DFT results

PBEsol ΔSCF on r²SCAN+rVV10 geometries run on TiN(100) (clean surface), I atom (bonded to C, and to Ti of the surface) of intact adsorbed EtI, coverage = 0.86/nm2 (remark: not checked against measurements) finished: core-level I 3d5/2 binding-energy shift (relative to I bonded to C in gaseous EtI, after adding the adsorbate-free surface's work function) = -2.74 eV
DFT (LDA) run on anatase-based superlattice with TiO2 and SnO2 layers parallel to the (001) plane, 2 and 2 cation planes in turn, stress-free, space group Pmma, the ideal anatase cell's axes a ≤ b, single domain at 0 K and fixed strain (remark: the same calculation in r2SCAN+rVV10 missed its lab check) finished: out-of-plane εr between E = ±1 MV/cm = 13.5, change in cross-plane polarization from 0 to 1 MV/cm = 1.10 μC cm⁻², energy stored per unit volume at 1 MV/cm along the layer normal = 0.55 J/cm³
ωB97M-V//ωB97X-D3(BJ) run on gaseous Mo(CO)3(CNMe), name: tricarbonyl(methyl isocyanide)molybdenum (remark: not checked against measurements) finished: E(neutral) − E(anion) with both at the neutral equilibrium geometry = 0.74 eV, adiabatic electron affinity EA_ad = 1.05 eV, vertical electron detachment energy of the anion = 1.71 eV
r²SCAN+rVV10 run on methylated amorphous SiO2 (a model of SiOCH), with 2.8 Si-CH3 and 1.4 OH per nm², HfCl4 adsorbed on a full inhibitor layer of acetic acid (bound by AcOH + OH* → C2H3O2* + H2O; 0.7 per nm²), 1.45 nm² cell (remark: not checked against measurements; one patch of a glass that a learned potential made; the slab may have a lower form) finished: ΔE_ads for the molecularly adsorbed state (negative = stable) = -0.99 eV
optB88-vdW//rev-vdW-DF2 run on the reaction H2* → 2 H* on Sc/Si-terminated ScSi(010) (axes c < a < b) (remark: the same calculation in rev-vdW-DF2 missed its lab check; the program warned about an electronic state) finished: activation energy from the adsorbed reactant = 0.59 eV, ETS relative to the gas-phase reactant = 0.37 eV
ωB97M-V/SMD//B3LYP-D4 run on fifth transition state in the aqueous cleavage of the Si-N bond of Si(NH2)2-NH in the ring Si(NH2)2NH(SiH2NH)2 (a cluster model of silicon nitride) by acid hydrolysis with H3O⁺, 3 further explicit waters, etchant at 1 mol/L, associative path; at this point: H transfer finished: WBI of the Si–N bond to the leaving group = 0.45, q_IAO(central Si) = 1.75 e, net atomic charge of the leaving N from IAO population analysis = -0.96 e
optB88-vdW//rev-vdW-DF2 run on NbAl3 (101) surface (space group I4/mmm), outer planes as cut: Al/Nb/Al/Al at depths of 0.0/0.9/1.8/2.6 Å, axes: 3.8 × 3.8 × 8.6 Å (remark: not checked against measurements) finished: work function = 4.53 eV
RPBE on r²SCAN geometries run on Ta2N (space group P-31m), Mn diffusing by the vacancy mechanism, substitutional on the Ta site, paired with V_Ta (remark: not checked against measurements) finished: solute–vacancy binding enthalpy at 0 K (positive when the pair is bound) = 0.20 eV